First-principles data

Ni7Al3 in C2/m, (0 1 0) slab, 7.3 Å thick film; r²SCAN; mean distance to the closest neighbouring atom: 2.391 Å; slab thickness between the outermost nuclei: 5.618 Å; shortest interatomic distance: 2.333 Å
NbPdTe2 in P21/c, sheet, 1 layer; r²SCAN+D3(BJ); mean distance to the closest neighbouring atom: 2.690 Å; thickness between the outermost atoms: 4.795 Å; lattice constant a: 6.415 Å; b lattice parameter: 8.319 Å
Cd3HgS2Se2 in R3m, (11-20) surface, 8.4 Å film; HSE06; mean distance to the closest neighbouring atom: 2.530 Å; slab thickness between the outermost nuclei: 6.990 Å; shortest interatomic distance: 2.475 Å
TiNb2Ru3 in P4/mmm, (1 1 0) slab, 8.6 Å thick film; r²SCAN; mean distance to the closest neighbouring atom: 2.625 Å; slab thickness between the outermost nuclei: 6.828 Å; shortest interatomic distance: 2.526 Å
Co2Pt2Cu in Imm2, (010) surface, 5.4 Å film; r²SCAN; mean distance to the closest neighbouring atom: 2.486 Å; slab thickness between the outermost nuclei: 3.839 Å; shortest interatomic distance: 2.444 Å
SrCaAu2Zn2 in P-3m1, (11-20) slab, 4.5 Å thick film; r²SCAN; mean distance to the closest neighbouring atom: 2.717 Å; slab thickness between the outermost nuclei: 2.965 Å; shortest interatomic distance: 2.569 Å
Hf2MnIr in P4/mmm, (1 1 0) slab, 6.7 Å thick film; r²SCAN; mean distance to the closest neighbouring atom: 2.716 Å; slab thickness between the outermost nuclei: 4.810 Å; shortest interatomic distance: 2.671 Å
ScRhCuAl in F-43m, (1 1 0) slab, 6.5 Å thick film; r²SCAN; mean distance to the closest neighbouring atom: 2.585 Å; slab thickness between the outermost nuclei: 4.653 Å; shortest interatomic distance: 2.484 Å
Mn3Cu4Ge2 in P-62m, (10-10) slab, 12.0 Å thick film; r²SCAN; mean distance to the closest neighbouring atom: 2.497 Å; slab thickness between the outermost nuclei: 10.38 Å; shortest interatomic distance: 2.459 Å
InGa2Te3 in Cm, 2D sheet, 1-layer; r²SCAN+D3(BJ); mean distance to the closest neighbouring atom: 2.617 Å; thickness between the outermost atoms: 5.514 Å; lattice constant a: 4.156 Å; b lattice parameter: 24.30 Å
CoAg3Cu2 in C2/m, (1 0 0) slab, 8.2 Å thick film; PBEsol; mean distance to the closest neighbouring atom: 2.538 Å; slab thickness between the outermost nuclei: 6.822 Å; shortest interatomic distance: 2.435 Å
Ti3MoN2 in C2/m, (1 1 0) slab, 11.3 Å thick film; r²SCAN; mean distance to the closest neighbouring atom: 2.018 Å; slab thickness between the outermost nuclei: 9.975 Å; shortest interatomic distance: 1.890 Å